First-principles data

## ZrSnS2Se2 (C2/m), Sb substituting for Sn, 1 in 6
HSE06+D3(BJ) results
calculated energy gap between occupied and unoccupied states: 0.000 eV

## BiGa₂Sb (P-4m2, #115), neutral point defect V_Bi, 32-atom supercell
GGA-PBEsol results
calculated energy gap between occupied and unoccupied states: 0.000 eV

## β-Al₉Mn₃Si, point defect Zn_Al (13-fold site), site fraction 1/18
HSE results
remark: doubtful: the moment doesn't fit the electron count, so bands are partly filled on this k-mesh
calculated energy gap between occupied and unoccupied states: 0.000 eV
net spin magnetic moment per cell: 12.25 μ_B
maximum atom-resolved spin moment: 2.879 μ_B

## Cl₄HgTi₂ (C2/m, #12), point defect Br_Cl (site 2 of 2), with 25% bromine
vdW-DF-cx results
calculated energy gap between occupied and unoccupied states: 0.132 eV

## hexagonal-diamond Ge (P63/mmc), Co substituting for Ge, 1 in 48
LDA results
calculated energy gap between occupied and unoccupied states: 0.000 eV

## AgHg₂InS₄ (Cm, #8), point defect Al_Hg (site 1 of 2), site fraction 1/8
LDA results
calculated energy gap between occupied and unoccupied states: 0.000 eV

## Cd4Hg2Se3Te3 (P3m1), Sb substituting for Hg (next to 1 Se and 3 Te), 1 in 6
optB88-vdW results
calculated energy gap between occupied and unoccupied states: 0.000 eV

## Ge₄Se₂Sn₃Te₅ (Cm, #8), point defect Bi_Sn (site 2 of 3), site fraction 1/9
r²SCAN results
calculated energy gap between occupied and unoccupied states: 0.000 eV

## Al₂GaN₄Sc (Cmmm, #65), point defect Si_Ga, site fraction 1/4
RS-DDH results
calculated energy gap between occupied and unoccupied states: 0.000 eV

## BiLuO₃ (Pnma, #62), point defect Ti_Bi, with 25% titanium
MN15 results
calculated energy gap between occupied and unoccupied states: 3.498 eV
net spin magnetic moment per cell: 1 μ_B
maximum atom-resolved spin moment: 0.429 μ_B

## MoSTe (P3m1, #156), point defect Se_S (site 1 of 3), site fraction 1/12
r2SCAN+D3(BJ)-ATM+SOC results
calculated energy gap between occupied and unoccupied states: 0.000 eV

## Pt₂SSe (P-4m2, #115), point defect Sb_S, site fraction 1/8
GGA-PBEsol results
calculated energy gap between occupied and unoccupied states: 0.000 eV

## Co2GeSi (R3)
SCAN+rVV10 results
calculated energy gap between occupied and unoccupied states: 0.000 eV

## clinoenstatite-type magnesium metagermanate, point defect P_O (site 2 of 3), site fraction 1/24
GGA-PBEsol results
calculated energy gap between occupied and unoccupied states: 0.451 eV

## N₂WY (Pnma, #62), point defect P_N (next to 3 W and 3 Y), site fraction 1/16
HSE results
calculated energy gap between occupied and unoccupied states: 0.000 eV

## Br₅K₂Ni (I4mm, #107), neutral point defect Kᵢ, 32-atom supercell
HSE results
remark: doubtful: the run may have ended in a false, metastable or unconverged electronic or spin state
calculated energy gap between occupied and unoccupied states: 0.000 eV
maximum atom-resolved spin moment: 1.435 μ_B

## GeSn (P-6m2, #187), point defect Si_Ge (site 3 of 3), with 4.17% silicon
HSE results
calculated energy gap between occupied and unoccupied states: 0.000 eV

## AsGa₄N₃ (Pm, #6), point defect P_As, site fraction 1/4
LDA results
calculated energy gap between occupied and unoccupied states: 0.000 eV

## corundum-type diindium trioxide, point defect As_O, site fraction 1/24
HSEsol results
calculated energy gap between occupied and unoccupied states: 1.016 eV
net spin magnetic moment per cell: 1 μ_B
maximum atom-resolved spin moment: 0.390 μ_B

## zinc monoxide, point defect Te_Zn, with 12.5% tellurium
HSE results
calculated energy gap between occupied and unoccupied states: 1.704 eV

## As₅BGa₂In₂ (I-4m2, #119), point defect P_As (next to 4 Ga), site fraction 1/25
GGA-PBEsol results
calculated energy gap between occupied and unoccupied states: 0.000 eV

## BaCd₂Cs₂Se₄ (C2/m, #12), point defect Cl_Se (3-fold site), site fraction 1/12
DSH results
calculated energy gap between occupied and unoccupied states: 1.211 eV
net spin magnetic moment per cell: 1 μ_B
maximum atom-resolved spin moment: 0.136 μ_B

## BaNi₂O₇Sn₂ (I4/mmm, #139), point defect F_O (6-fold site), site fraction 1/14
r²SCAN results
remark: not the ground state; doubtful: the moment doesn't fit the electron count, so bands are partly filled on this k-mesh
calculated energy gap between occupied and unoccupied states: 0.000 eV
calculated maximum gap around the Fermi energy: 0.201 eV

## monoclinic zirconium(IV) oxide, point defect Ru_Zr, with 6.25% ruthenium
GGA-PBEsol results
calculated energy gap between occupied and unoccupied states: 0.164 eV

## Cd₅S₂Te₃ (Imm2, #44), neutral point defect V_Cd (next to 4 Te), 30-atom supercell
HSE results
remark: doubtful: the run may have ended in a false, metastable or unconverged electronic or spin state
calculated energy gap between occupied and unoccupied states: 0.000 eV

## TiMoSTe3 (P3m1), neutral Te interstitial, 54-atom cell
rVV10 results
calculated energy gap between occupied and unoccupied states: 0.073 eV

## InLaMgZn (F-43m, #216), point defect Hg_In, with 12.5% mercury
HSE results
calculated energy gap between occupied and unoccupied states: 0.000 eV

## ZrVO4 (P2/c), neutral O vacancy (3-fold site), 24-atom cell
PBE0 results
calculated energy gap between occupied and unoccupied states: 2.886 eV
net spin magnetic moment per cell: 6 μ_B
maximum atom-resolved spin moment: 1.615 μ_B

## Hg₅Te₆Zn (P3m1, #156)
LDA results
calculated energy gap between occupied and unoccupied states: 0.000 eV

## AgLaSb (P6₃/mmc, #194), point defect Ge_Sb, site fraction 1/12
optB88-vdW results
calculated energy gap between occupied and unoccupied states: 0.000 eV

## CoLi₁₇O₁₈ (R3m, #160), far configuration
HSE results
calculated energy gap between occupied and unoccupied states: 1.369 eV
net spin magnetic moment per cell: 10 μ_B

## GaAl7As4Sb4 (R3m), neutral Sb vacancy (site 2 of 4), 48-atom cell
GGA-PBEsol results
calculated energy gap between occupied and unoccupied states: 0.000 eV